Relaxed structures from a DFT study of a Si vacancy near the interface of Al2O3 on Si(001)

They can include metastable forms and reference structures, such as a clean host or a free molecule. Learned potentials proposed many of the starting structures, and made any amorphous part.

A periodic cell (Al54H4O93Si103, charge +2), relaxed in HSE06:
254
Lattice="10.8885 0 0 0 10.8885 0 0.0498 0.3116 31.9149" pbc="T T T"
O 9.702 1.689 0.013
O 1.382 4.208 0.133
O 3.977 7.099 0.171
Si 5.056 5.927 0.549
Si 5.956 10.419 0.529
Si 8.335 2.58 0.567
Si 0.183 5.279 0.567
Si 10.656 0.462 0.688
Si 7.685 8.757 0.694
Si 2.506 3.165 0.757
Si 2.977 8.25 0.766
Si 1.326 6.949 1.85
Si 6.819 1.34 1.86
Si 9.502 4.164 1.922
Si 6.746 6.969 1.883
Si 9.453 9.708 1.901
Si 1.37 1.542 2.018
Si 4.065 4.338 2.002
Si 4.255 9.676 2.052
Si 5.467 2.838 3.176
Si 8.141 5.586 3.206
Si 10.864 8.315 3.198
Si 2.775 0.15 3.287
Si 2.663 5.65 3.334
Si 8.161 0.139 3.364
Si 10.835 2.853 3.366
Si 5.49 8.256 3.416
Si 4.107 1.543 4.627
Si 6.794 4.21 4.588
Si 9.502 6.963 4.588
Si 1.337 9.67 4.597
Si 9.501 1.498 4.722
Si 1.336 4.246 4.666
Si 4.05 6.943 4.71
Si 6.837 9.648 4.728
Si 10.869 0.116 6.024
Si 5.445 0.162 6.008
Si 2.714 2.876 5.995
Si 8.13 2.881 6.017
Si 5.43 5.547 6.002
Si 10.856 5.612 5.983
Si 2.696 8.341 5.994
Si 8.193 8.281 6.046
Si 1.357 1.496 7.346
Si 9.509 4.245 7.348
Si 1.349 6.974 7.337
Si 4.063 9.686 7.348
Si 6.791 1.508 7.397
Si 4.085 4.194 7.386
Si 6.793 6.929 7.364
Si 9.489 9.68 7.429
Si 2.729 0.154 8.711
Si 10.857 2.848 8.685
Si 2.695 5.592 8.684
Si 8.155 5.582 8.719
Si 5.435 8.336 8.705
Si 10.887 8.298 8.716
Si 8.082 0.138 8.822
Si 5.431 2.833 8.77
Si 1.332 4.229 10.013
Si 4.058 1.458 10.134
Si 9.517 1.505 10.106
Si 6.817 4.212 10.079
Si 4.144 6.927 10.057
Si 9.502 6.984 10.05
Si 1.335 9.736 10.076
Si 6.647 9.673 10.235
Si 2.494 8.082 11.204
Si 10.837 5.568 11.343
Si 2.7 2.888 11.362
Si 5.517 5.598 11.449
Si 8.184 8.351 11.437
Si 10.888 0.168 11.495
Si 8.114 2.823 11.456
Si 5.19 10.989 11.757
Si 4.157 4.159 12.68
Si 9.505 4.238 12.715
Si 1.461 1.508 12.78
Si 1.306 6.857 12.775
Si 6.927 6.952 12.807
Si 9.51 9.691 12.847
Si 6.774 1.466 12.885
Si 3.22 10.989 13.74
Si 2.828 5.507 13.972
Si 10.876 2.932 14.079
Si 0.029 8.305 14.119
Si 5.485 2.92 14.185
Si 5.666 8.379 14.176
Si 8.172 0.168 14.272
Si 8.309 5.586 14.259
Si 1.681 9.684 15.071
Si 4.16 6.995 15.174
Si 1.475 4.196 15.358
Si 4.174 1.465 15.49
Si 9.556 1.625 15.524
Si 6.877 4.218 15.558
Si 9.659 6.974 15.659
Si 6.812 9.726 15.723
Si 0.606 0.543 16.206
Si 2.207 2.255 16.506
Si 5.742 5.955 16.627
Si 2.732 8.182 16.551
Si 0.571 5.839 16.74
O 1.587 7.099 17.026
Si 8.045 8.107 17.024
Si 5.63 0.468 17.105
Si 8.015 2.718 17.067
O 6.906 6.939 17.245
O 7.012 1.392 17.497
H 0.426 10.889 17.585
H 4.856 5.516 17.725
O 3.625 8.741 17.75
O 2.218 2.312 18.156
O 0.504 5.093 18.181
O 8.576 8.787 18.362
O 8.356 3.362 18.468
O 5.21 0.408 18.711
Al 1.066 3.638 19.24
Al 1.654 0.857 19.278
O 1.503 10.043 19.257
Al 7.058 0.89 19.437
Al 3.771 8.267 19.418
O 8.811 0.611 19.6
O 0.361 2.044 19.609
O 2.505 4.646 19.607
O 5.47 7.617 19.572
O 5.392 4.733 19.776
Al 1.186 6.049 19.781
O 7.939 5.616 19.855
O 2.276 7.48 19.941
Al 8.676 9.634 19.936
Al 6.273 6.151 20.053
O 10.722 7.21 20.102
Al 7.698 3.781 20.163
O 6.615 2.324 20.29
Al 0.884 8.791 20.349
O 6.931 10.149 20.264
Al 4.461 0.218 20.415
O 2.921 1.071 20.496
O 0.257 4.677 20.537
Al 9.877 1.594 20.617
Al 3.92 4.431 20.584
Al 9.153 6.623 20.715
O 4.312 9.407 20.655
O 10.2 9.633 20.797
Al 6.05 8.711 20.959
O 8.114 8.11 21.07
O 9.113 3.117 21.155
O 4.166 3.036 21.627
O 6.127 6.636 21.778
O 5.284 0.735 21.89
O 10.677 0.929 22.015
O 6.967 4.067 22.032
O 3.436 5.508 22.001
Al 2.821 1.934 22.051
Al 5.886 2.508 22.061
Al 10.49 4.424 22.146
O 1.409 9.204 22.1
O 9.119 5.675 22.228
O 1.549 3.156 22.344
Al 10.673 10.035 22.512
O 6.248 9.15 22.716
Al 4.683 6.475 22.756
O 7.397 1.679 22.891
Al 8.232 8.451 22.884
Al 6.7 10.939 22.91
Al 8.364 3.124 22.967
Al 2.208 4.661 22.985
O 0.754 5.622 23.031
Al 7.257 5.575 23.103
O 10.024 8.307 23.171
O 8.38 10.224 23.24
O 2.192 0.916 23.32
O 4.012 7.974 23.251
O 10.106 3.156 23.436
Al 2.455 8.771 23.409
Al 0.446 1.783 23.523
Al 0.044 6.997 23.946
O 7.68 7.153 23.948
O 5.328 2.738 23.96
O 5.52 5.562 23.971
O 10.76 10.84 24.228
O 7.992 4.35 24.298
Al 5.005 9.189 24.27
O 3.015 4.149 24.441
O 5.763 10.836 24.484
O 1.492 7.85 24.575
Al 4.784 4.206 24.708
O 3.234 9.779 24.69
Al 9.152 10.483 24.835
Al 2.193 0.448 25.079
Al 5.119 1.431 25.087
O 1.08 2.05 25.294
O 10.299 6.143 25.35
Al 8.903 5.066 25.589
Al 7.422 7.685 25.644
O 5.732 8.298 25.635
O 3.487 1.579 25.671
O 8.584 9.042 25.686
Al 2.364 3.142 25.851
O 8.557 0.586 26.194
Al 2.017 8.433 26.209
O 7.755 6.104 26.434
O 1.479 10.225 26.436
O 4.531 4.346 26.481
O 5.903 2.012 26.571
O 1.878 4.88 26.622
O 3.493 7.439 26.749
O 9.89 4.229 26.815
Al 0.298 5.745 26.927
Al 3.441 5.708 27.064
Al 7.374 1.361 27.2
O 0.819 7.518 27.189
Al 8.255 9.76 27.35
Al 5.219 8.119 27.414
O 2.797 2.868 27.714
Al 4.765 2.867 27.69
O 7.274 8.29 27.653
Al 0.444 10.868 27.741
O 9.968 9.732 27.938
Al 9.689 2.988 27.999
O 7.984 2.645 28.185
Al 7.64 6.591 28.161
O 7.081 10.881 28.242
O 10.648 1.534 28.323
O 5.682 6.546 28.258
O 4.716 9.421 28.389
O 9.452 6.899 28.545
Al 10.658 8.143 28.483
O 0.52 5.233 28.693
O 4.469 1.355 28.799
Al 1.931 4.207 28.771
O 3.35 5.279 28.833
Al 2.74 1.552 28.954
O 5.631 3.785 28.968
O 1.815 10.96 28.956
Al 5.478 10.745 29.139
O 7.981 5.229 29.291
Al 5.027 5.408 29.416
Al 7.315 3.64 29.536
Al 9.827 5.417 29.626
O 9.91 3.51 29.693
O 1.678 2.73 29.856
O 0.562 8.616 29.888
Al 10.897 2.095 30.15
Al 1.394 9.968 30.395
O 5.681 10.887 30.875
O 0.392 0.476 31.05
O 5.491 5.592 31.051
O 7.52 3.184 31.175
O 10.27 5.998 31.199
H 8.154 8.679 31.232
H 3.345 2.822 31.598
O 2.555 9.629 31.58

A periodic cell (Al54H4O93Si103, charge +1, net moment 1 μB), relaxed in HSE06:
254
Lattice="10.8885 0 0 0 10.8885 0 0.0498 0.3116 31.9149" pbc="T T T"
O 9.707 1.685 0.002
O 1.381 4.204 0.128
O 3.974 7.084 0.162
Si 5.953 10.413 0.532
Si 8.335 2.574 0.569
Si 0.182 5.276 0.571
Si 5.056 5.918 0.553
Si 10.657 0.455 0.695
Si 7.683 8.752 0.7
Si 2.503 3.163 0.765
Si 2.98 8.24 0.763
Si 6.821 1.333 1.862
Si 9.503 4.159 1.922
Si 1.327 6.945 1.854
Si 6.743 6.963 1.888
Si 9.452 9.703 1.909
Si 1.369 1.536 2.024
Si 4.065 4.332 2.009
Si 4.251 9.665 2.048
Si 5.469 2.83 3.183
Si 8.142 5.581 3.211
Si 10.866 8.31 3.207
Si 2.777 0.14 3.291
Si 2.665 5.646 3.344
Si 8.159 0.133 3.373
Si 10.834 2.849 3.371
Si 5.486 8.254 3.419
Si 4.107 1.531 4.632
Si 6.796 4.205 4.595
Si 9.501 6.958 4.596
Si 1.34 9.664 4.609
Si 9.503 1.493 4.729
Si 1.337 4.239 4.675
Si 4.051 6.94 4.721
Si 6.831 9.64 4.734
Si 10.868 0.11 6.035
Si 5.443 0.153 6.02
Si 2.72 2.864 5.999
Si 8.133 2.877 6.026
Si 5.431 5.54 6.012
Si 10.863 5.611 5.992
Si 2.697 8.334 6.012
Si 8.186 8.28 6.051
Si 1.364 1.486 7.359
Si 6.793 1.504 7.405
Si 4.078 4.187 7.391
Si 9.513 4.243 7.355
Si 6.791 6.928 7.376
Si 1.348 6.967 7.357
Si 4.065 9.682 7.371
Si 9.489 9.665 7.434
Si 2.717 0.136 8.74
Si 10.868 2.849 8.693
Si 2.721 5.595 8.699
Si 8.163 5.584 8.726
Si 5.425 8.317 8.732
Si 10.898 8.319 8.73
Si 8.087 0.132 8.827
Si 5.431 2.83 8.776
Si 1.343 4.234 10.016
Si 4.064 1.449 10.142
Si 9.528 1.5 10.108
Si 6.82 4.215 10.08
Si 4.095 6.943 10.087
Si 9.518 6.984 10.051
Si 1.359 9.676 10.105
Si 6.651 9.668 10.243
Si 2.713 2.892 11.367
Si 5.515 5.615 11.431
Si 10.869 5.589 11.358
Si 2.686 8.262 11.414
Si 8.198 8.353 11.439
Si 0.025 0.158 11.479
Si 8.13 2.833 11.453
Si 5.203 10.988 11.782
Si 4.169 4.175 12.681
Si 9.522 4.254 12.704
Si 1.343 6.895 12.739
Si 1.472 1.503 12.775
Si 6.924 6.961 12.8
Si 9.529 9.698 12.845
Si 6.793 1.482 12.881
Si 3.247 10.978 13.732
Si 2.827 5.526 13.96
Si 10.887 2.938 14.072
Si 0.048 8.301 14.11
Si 5.648 8.412 14.141
Si 5.499 2.932 14.181
Si 8.186 0.178 14.267
Si 8.317 5.598 14.251
Si 1.693 9.688 15.066
Si 4.17 7.006 15.162
Si 1.486 4.207 15.347
Si 4.183 1.474 15.481
Si 9.57 1.631 15.523
Si 6.886 4.231 15.553
Si 9.666 6.987 15.654
Si 6.816 9.732 15.706
Si 0.631 0.558 16.195
Si 2.223 2.274 16.494
Si 2.738 8.183 16.543
Si 5.745 5.97 16.615
Si 0.577 5.845 16.73
O 1.599 7.097 17.036
Si 8.044 8.118 17.014
Si 5.637 0.474 17.085
Si 8.023 2.728 17.057
O 6.902 6.954 17.256
O 7.019 1.4 17.496
H 0.458 10.93 17.587
H 4.864 5.525 17.716
O 3.622 8.743 17.753
O 2.212 2.329 18.152
O 0.508 5.098 18.178
O 8.57 8.793 18.362
O 8.353 3.36 18.472
O 5.221 0.413 18.702
Al 1.079 3.635 19.219
Al 1.651 0.858 19.256
O 1.504 10.042 19.271
Al 7.059 0.897 19.414
Al 3.758 8.275 19.417
O 8.812 0.613 19.597
O 0.364 2.046 19.61
O 2.514 4.649 19.602
O 5.456 7.615 19.59
O 5.407 4.723 19.782
Al 1.183 6.046 19.766
O 7.938 5.618 19.853
O 2.271 7.479 19.95
Al 8.673 9.641 19.928
Al 6.273 6.153 20.05
O 10.718 7.206 20.101
Al 7.686 3.781 20.152
O 6.614 2.317 20.292
Al 0.879 8.786 20.349
O 6.93 10.162 20.269
Al 4.465 0.229 20.395
O 2.923 1.077 20.478
O 0.271 4.669 20.535
Al 9.876 1.6 20.609
Al 3.925 4.428 20.577
O 4.307 9.42 20.648
Al 9.146 6.63 20.708
O 10.193 9.627 20.798
Al 6.042 8.728 20.948
O 8.103 8.111 21.067
O 9.108 3.122 21.152
O 4.165 3.035 21.626
O 6.132 6.614 21.785
O 5.271 0.737 21.89
O 10.666 0.929 22.014
Al 2.827 1.919 22.043
O 6.964 4.06 22.035
O 3.434 5.501 22
Al 5.883 2.505 22.057
Al 10.476 4.426 22.132
O 1.401 9.199 22.103
O 9.115 5.68 22.223
O 1.55 3.136 22.352
Al 10.668 10.034 22.509
O 6.237 9.147 22.711
Al 4.681 6.469 22.753
O 7.392 1.675 22.893
Al 8.225 8.447 22.879
Al 6.691 10.936 22.904
Al 8.359 3.121 22.962
Al 2.203 4.651 22.977
O 0.749 5.613 23.028
Al 7.249 5.573 23.096
O 4.006 7.969 23.247
O 10.016 8.303 23.171
O 8.369 10.218 23.241
O 2.195 0.901 23.314
O 10.102 3.16 23.428
Al 2.447 8.764 23.407
Al 0.451 1.794 23.505
Al 0.037 6.988 23.939
O 7.673 7.151 23.946
O 5.323 2.734 23.963
O 5.513 5.561 23.978
O 10.757 10.833 24.226
O 7.988 4.349 24.295
Al 4.998 9.183 24.267
O 3.01 4.145 24.436
O 5.751 10.831 24.48
O 1.485 7.84 24.571
Al 4.776 4.202 24.707
O 3.223 9.765 24.698
Al 9.148 10.479 24.832
Al 2.179 0.444 25.075
Al 5.109 1.427 25.086
O 1.075 2.051 25.282
O 10.292 6.138 25.347
Al 8.898 5.061 25.586
Al 7.416 7.681 25.641
O 5.726 8.293 25.633
O 3.477 1.573 25.672
O 8.577 9.039 25.685
Al 2.357 3.141 25.848
O 8.549 0.584 26.189
Al 2.014 8.432 26.202
O 7.75 6.099 26.432
O 1.468 10.223 26.436
O 4.521 4.339 26.481
O 5.894 2.005 26.572
O 1.873 4.88 26.608
O 3.488 7.433 26.749
O 9.885 4.221 26.812
Al 0.294 5.74 26.922
Al 3.431 5.701 27.064
Al 7.369 1.359 27.199
O 0.814 7.515 27.182
Al 8.246 9.756 27.348
Al 5.213 8.113 27.413
O 2.785 2.867 27.718
Al 4.756 2.862 27.691
O 7.268 8.284 27.652
Al 0.437 10.862 27.748
O 9.958 9.727 27.933
Al 9.686 2.983 28.001
O 7.978 2.643 28.183
Al 7.635 6.586 28.16
O 7.074 10.877 28.239
O 10.639 1.526 28.329
O 5.676 6.541 28.258
O 4.713 9.419 28.384
O 9.448 6.893 28.539
Al 10.651 8.138 28.475
O 0.518 5.229 28.687
O 4.459 1.351 28.798
Al 1.924 4.2 28.788
O 3.343 5.273 28.834
Al 2.73 1.547 28.958
O 5.626 3.782 28.965
O 1.811 10.954 28.956
Al 5.472 10.741 29.143
O 7.976 5.225 29.289
Al 5.021 5.404 29.42
Al 7.309 3.637 29.538
Al 9.825 5.414 29.628
O 9.908 3.51 29.691
O 1.666 2.722 29.861
O 0.555 8.616 29.876
Al 10.882 2.091 30.169
Al 1.39 9.961 30.397
O 5.681 10.884 30.874
O 0.392 0.466 31.053
O 5.492 5.583 31.051
O 7.524 3.176 31.171
O 10.277 5.996 31.194
H 8.15 8.676 31.235
H 3.339 2.822 31.6
O 2.559 9.609 31.564

A periodic cell (Al54H4O93Si103), relaxed in HSE06:
254
Lattice="10.8885 0 0 0 10.8885 0 0.0498 0.3116 31.9149" pbc="T T T"
O 9.679 1.682 0.017
O 1.331 4.164 0.164
O 3.928 7.065 0.194
Si 8.304 2.566 0.585
Si 0.147 5.256 0.599
Si 5.021 5.905 0.576
Si 5.919 10.399 0.55
Si 10.63 0.456 0.71
Si 7.644 8.733 0.735
Si 2.461 3.135 0.81
Si 2.941 8.222 0.809
Si 6.787 1.319 1.883
Si 1.285 6.92 1.895
Si 6.7 6.947 1.931
Si 9.422 9.691 1.928
Si 9.461 4.146 1.955
Si 4.03 4.313 2.035
Si 1.327 1.517 2.075
Si 4.221 9.652 2.083
Si 5.424 2.804 3.219
Si 10.818 8.288 3.246
Si 2.735 0.115 3.338
Si 8.097 5.56 3.256
Si 8.12 0.114 3.402
Si 10.788 2.833 3.416
Si 2.623 5.617 3.381
Si 5.449 8.241 3.468
Si 6.745 4.182 4.635
Si 4.066 1.505 4.684
Si 1.299 4.211 4.731
Si 9.456 6.935 4.652
Si 1.292 9.636 4.654
Si 9.456 1.469 4.771
Si 3.994 6.928 4.756
Si 6.807 9.618 4.792
Si 5.368 5.525 6.04
Si 10.825 5.591 6.049
Si 5.397 0.118 6.077
Si 10.815 0.077 6.083
Si 2.674 2.827 6.068
Si 8.078 2.846 6.067
Si 2.641 8.309 6.069
Si 8.154 8.253 6.133
Si 1.314 1.424 7.423
Si 4.031 4.181 7.44
Si 9.461 4.213 7.391
Si 1.302 6.947 7.437
Si 6.706 6.904 7.425
Si 4.01 9.647 7.438
Si 6.75 1.468 7.459
Si 9.481 9.627 7.532
Si 10.806 2.801 8.722
Si 8.085 5.553 8.742
Si 5.386 2.818 8.805
Si 2.685 5.585 8.774
Si 5.342 8.275 8.823
Si 2.663 10.967 8.834
Si 0.016 8.298 8.875
Si 8.027 10.966 8.892
Si 1.262 4.214 10.027
Si 6.788 4.167 10.127
Si 9.376 6.987 10.074
Si 9.485 1.44 10.15
Si 4.002 1.47 10.162
Si 4.048 6.894 10.231
Si 1.416 9.599 10.328
Si 6.544 9.653 10.328
Si 10.671 5.502 11.293
Si 2.632 2.891 11.384
Si 10.873 0.12 11.545
Si 8.066 2.745 11.494
Si 5.52 5.559 11.507
Si 8.073 8.323 11.531
Si 5.077 0.141 11.804
Si 2.716 8.114 11.777
Si 4.11 4.142 12.7
Si 9.49 4.13 12.714
Si 1.105 6.726 12.692
Si 1.44 1.483 12.813
Si 6.703 1.443 12.932
Si 6.954 6.827 12.937
Si 9.453 9.669 12.887
Si 3.192 10.998 13.729
Si 2.715 5.519 13.897
Si 10.874 2.889 14.062
Si 3.548 7.711 14.134
Si 10.866 8.251 14.107
Si 5.436 2.934 14.226
Si 8.372 5.475 14.255
Si 8.097 11.012 14.318
Si 5.77 7.861 14.669
Si 1.511 9.81 15.046
Si 1.465 4.176 15.333
Si 4.139 1.438 15.497
Si 9.447 1.68 15.509
Si 6.821 4.271 15.577
Si 9.644 6.95 15.678
Si 6.826 9.643 15.829
Si 0.475 0.637 16.226
Si 2.632 8.291 16.327
Si 5.9 6.258 16.412
Si 2.179 2.256 16.485
Si 0.597 5.837 16.675
O 1.708 7.039 16.845
Si 7.939 2.767 17.049
Si 5.617 0.437 17.089
H 4.622 6.061 17.143
Si 8.118 8.113 17.114
O 6.981 1.402 17.508
O 7.031 6.885 17.472
O 3.671 8.652 17.505
H 0.354 10.954 17.604
O 2.218 2.338 18.149
O 0.56 5.146 18.162
O 8.725 8.752 18.447
O 8.332 3.368 18.465
O 5.195 0.407 18.711
Al 1.663 0.873 19.229
Al 1.107 3.644 19.19
Al 3.765 8.324 19.236
O 1.605 10.043 19.225
Al 7.052 0.904 19.404
O 5.463 7.687 19.475
O 8.809 0.631 19.62
O 0.374 2.058 19.605
O 2.542 4.653 19.578
O 5.445 4.777 19.669
Al 1.222 6.057 19.726
O 2.305 7.502 19.829
O 7.984 5.643 19.852
Al 6.317 6.224 19.861
Al 8.709 9.664 19.957
Al 7.681 3.813 20.125
O 10.777 7.22 20.13
O 6.615 2.335 20.282
Al 0.937 8.8 20.309
O 6.938 10.159 20.262
Al 4.445 0.227 20.381
O 2.918 1.098 20.474
Al 3.982 4.463 20.506
O 0.303 4.678 20.513
Al 9.884 1.627 20.601
O 4.28 9.413 20.576
Al 9.183 6.666 20.691
O 10.266 9.674 20.776
Al 6.007 8.722 20.916
O 9.115 3.153 21.139
O 8.169 8.146 21.076
O 4.191 3.078 21.582
O 6.125 6.694 21.654
O 5.256 0.754 21.874
O 3.456 5.529 21.94
O 10.672 0.962 22.018
Al 2.863 1.949 22.024
Al 5.894 2.525 22.023
O 6.97 4.092 22.002
Al 10.489 4.454 22.102
O 1.448 9.207 22.08
O 9.137 5.713 22.215
O 1.577 3.154 22.351
Al 10.728 10.058 22.488
Al 4.709 6.506 22.664
O 6.224 9.173 22.684
O 7.393 1.698 22.868
Al 8.37 3.142 22.93
Al 2.233 4.684 22.93
Al 8.256 8.476 22.861
Al 6.69 10.953 22.877
O 0.773 5.638 23.001
Al 7.28 5.601 23.042
O 4.024 7.976 23.237
O 10.045 8.338 23.169
O 8.365 10.241 23.242
O 2.219 0.926 23.294
O 10.116 3.197 23.409
Al 2.47 8.766 23.396
Al 0.485 1.847 23.475
O 5.327 2.764 23.938
O 5.538 5.591 23.892
Al 0.055 7.004 23.917
O 7.678 7.177 23.912
Al 5.016 9.198 24.243
O 10.795 10.833 24.22
O 7.994 4.372 24.265
O 3.029 4.195 24.41
O 5.756 10.854 24.462
O 1.502 7.849 24.561
Al 4.799 4.249 24.661
O 3.23 9.775 24.69
Al 9.178 10.484 24.815
Al 2.179 0.46 25.051
Al 5.12 1.454 25.06
O 1.091 2.084 25.257
O 10.31 6.145 25.326
O 3.486 1.593 25.645
Al 8.911 5.07 25.56
Al 7.431 7.695 25.613
O 5.744 8.313 25.619
O 8.601 9.043 25.673
Al 2.385 3.163 25.814
O 8.557 0.584 26.178
Al 2.032 8.453 26.186
O 4.548 4.369 26.446
O 7.768 6.117 26.41
O 1.489 10.245 26.44
O 5.908 2.022 26.552
O 1.889 4.889 26.607
O 3.506 7.452 26.737
O 9.891 4.231 26.797
Al 0.305 5.754 26.905
Al 3.454 5.72 27.044
Al 7.378 1.367 27.186
O 0.827 7.528 27.166
Al 8.26 9.771 27.329
Al 5.237 8.132 27.402
O 7.28 8.299 27.64
O 2.819 2.882 27.696
Al 4.776 2.883 27.671
Al 0.457 10.871 27.757
O 9.97 9.742 27.92
Al 9.697 2.995 27.994
Al 7.65 6.598 28.143
O 7.989 2.651 28.175
O 7.086 10.89 28.234
O 10.654 1.539 28.322
O 5.693 6.557 28.252
O 4.729 9.433 28.378
O 9.459 6.908 28.535
Al 10.663 8.153 28.458
Al 1.939 4.218 28.747
O 0.522 5.24 28.672
O 4.483 1.368 28.79
O 3.359 5.291 28.812
Al 2.753 1.569 28.948
O 5.64 3.803 28.951
O 1.829 10.977 28.972
Al 5.485 10.753 29.146
O 7.988 5.235 29.276
Al 5.031 5.423 29.418
Al 7.322 3.646 29.535
Al 9.836 5.425 29.626
O 9.915 3.518 29.687
O 1.68 2.748 29.831
O 0.569 8.646 29.851
Al 10.901 2.109 30.168
Al 1.394 9.982 30.413
O 5.665 10.875 30.884
O 0.394 0.491 31.064
O 5.465 5.595 31.06
O 7.517 3.184 31.171
O 10.274 5.989 31.202
H 8.104 8.645 31.27
H 3.279 2.776 31.642
O 2.52 9.596 31.61
